When a Ni-on-Pd substitution (site 3 of 4) in Pd₂₀Te₇ [R3̄] (1 of 20 replaced) is calculated with BEEF-vdW, the DOS near EF (about ±0.4 eV) is 0.471 states/eV per atom.
We ran r2SCAN meta-GGA on Zr₃MoW [Cmcm] and found that its DOS near EF (about ±0.4 eV) is 1.336 states/eV per atom and its mixing energy relative to Zr₃W₂ and Zr₃Mo₂ in the I4/mmm structure is 1.283 meV/atom.
We ran optB88-vdW on PdCuTe4 [P2/m] and found that its DOS near EF (about ±0.4 eV) is 0.531 states/eV per atom.
We ran DFT-LDA on a Sb-on-Sn substitution (site 2 of 3) in MgLa₂Sn₈ [Cmmm] (1 of 24 replaced) and found that its DOS near EF (about ±0.4 eV) is 0.502 states/eV per atom.
When a neutral W vacancy (site 1 of 2) in TaW₃Mo₄ [Pmmm] (supercell size: 32 atoms) is calculated with DFT-LDA, the DOS near EF (about ±0.4 eV) is 0.603 states/eV per atom.
We ran HSE06 hybrid DFT on a neutral Sb vacancy in Ca₄Au₃Sb [I4/mmm] (supercell size: 32 atoms) and found that its DOS near EF (about ±0.4 eV) is 0.411 states/eV per atom.
We ran v2-sregTM on a neutral Sb vacancy in HfZrCSb [P6₃mc] (supercell size: 32 atoms) and found that its DOS near EF (about ±0.4 eV) is 0.501 states/eV per atom.
When a neutral Mg antisite on the Pd site (6-fold site) in MgZrPd [P31m] (supercell size: 27 atoms) is calculated with DFT (PBEsol) (remark: doubtful: the average over energy may be far from the value at the Fermi level itself, and can even change the other way), the DOS near EF (about ±0.4 eV) is 0.866 states/eV per atom.
When a neutral Ge vacancy in Ca₂Pt₂Ge [Fdd2] (supercell size: 30 atoms) is calculated with r2SCAN meta-GGA, the DOS near EF (about ±0.4 eV) is 0.352 states/eV per atom.
When a neutral Mo vacancy in Y₃MoC₃ [Cmcm] (supercell size: 28 atoms) is calculated with HSE06 hybrid DFT, the DOS near EF (about ±0.4 eV) is 0.243 states/eV per atom.
We ran DFT (PBEsol) on Sb substituting for Ta in TaSi4C5 [P3m1] (1 in 4) and found that its DOS near EF (about ±0.4 eV) is 0.212 states/eV per atom.
We ran BEEF-vdW on a neutral Zn vacancy in TaPd₉Zn₂ [P4/mmm] (supercell size: 48 atoms) and found that its DOS near EF (about ±0.4 eV) is 0.756 states/eV per atom.
When a Fe-on-Ge substitution in full-Heusler MnCo₂Ge (1 of 8 replaced) is calculated with DFT (PBEsol), the DOS near EF (about ±0.4 eV) is 0.434 states/eV per atom, the spin polarisation in the vicinity of the Fermi level is 52.65 %, the M_tot per cell is 44 μB and the largest local spin magnetic moment μ_spin is 3.000 μB.
We ran rev-vdW-DF2 on S substituting for Se (8-fold site) in Pd3Se2 [Cmcm] (1 in 12) and found that its DOS near EF (about ±0.4 eV) is 0.645 states/eV per atom.
When a neutral Au-on-Pd antisite in Ba3Pd4Au4 [I-42m] (33-atom cell) is calculated with HSE06 hybrid DFT (remark: doubtful: the average over energy may be far from the value at the Fermi level itself, and can even change the other way), the DOS near EF (about ±0.4 eV) is 0.152 states/eV per atom.
When Hf3ScAs2 [P-4m2] is calculated with DFT (PBEsol) (remark: doubtful), the DOS near EF (about ±0.4 eV) is 0.651 states/eV per atom and the mixing energy relative to Sc₂As and Hf₂As in the P4/nmm structure is 52.20 meV/atom.